{"compound": "Sc5SbP3Se", "space_group": "Cm", "method": "PET-OMat-S (machine-learned potential)", "polycrystalline shear wave velocity [km/s]": 3.534, "Debye temperature from elastic constants [K]": 426.5}
{"compound": "HgMgSeTe3Zn2", "space_group": "P1, No. 1", "method": "PET-MAD-S 1.6+D3(BJ) (machine-learned potential)", "polycrystalline shear wave velocity [km/s]": 1.798, "Debye temperature from elastic constants [K]": 194.8}
{"compound": "Cr4Ru8BeSn3", "space_group": "Pm-3m", "method": "MACE-MPA-0 (machine-learned potential)", "remark": "not the ground state", "polycrystalline shear wave velocity [km/s]": 2.892, "Debye temperature from elastic constants [K]": 396.0}
{"compound": "GeNi3Rh4", "space_group": "I4/mmm, No. 139", "method": "GGA-PBEsol", "polycrystalline shear wave velocity [km/s]": 2.836, "Debye temperature from elastic constants [K]": 409.3}
{"compound": "Fe2Co4NiPd3", "space_group": "P1", "method": "PET-OMat-S (machine-learned potential)", "polycrystalline shear wave velocity [km/s]": 2.543, "Debye temperature from elastic constants [K]": 365.2}
{"compound": "Li2B2Se3S", "space_group": "C2", "method": "MACE-MPA-0 (machine-learned potential)", "polycrystalline shear wave velocity [km/s]": 2.702, "Debye temperature from elastic constants [K]": 347.6}
{"compound": "CoCu7Al2", "space_group": "Pm", "method": "EAM (force field)", "polycrystalline shear wave velocity [km/s]": 1.917, "Debye temperature from elastic constants [K]": 275.6}
{"compound": "Ag3PdPt4", "space_group": "Amm2, No. 38", "method": "EAM (force field)", "polycrystalline shear wave velocity [km/s]": 1.779, "Debye temperature from elastic constants [K]": 240.7}
{"compound": "TaNbCr2B4", "space_group": "Cm", "method": "MACE-MPA-0 (machine-learned potential)", "polycrystalline shear wave velocity [km/s]": 4.439, "Debye temperature from elastic constants [K]": 680.8}
{"compound": "Ga5SbAs2Se3", "space_group": "Pmm2", "method": "PET-OMAD-S (machine-learned potential)", "polycrystalline shear wave velocity [km/s]": 2.114, "Debye temperature from elastic constants [K]": 239.7}
{"compound": "Ge4Ni3PtTi4", "space_group": "P-43m, No. 215", "method": "r²SCAN", "polycrystalline shear wave velocity [km/s]": 3.338, "Debye temperature from elastic constants [K]": 443.7}
{"compound": "FeRu3Sc4", "space_group": "I4/mmm, No. 139", "method": "GGA-PBEsol", "polycrystalline shear wave velocity [km/s]": 2.705, "Debye temperature from elastic constants [K]": 360.4}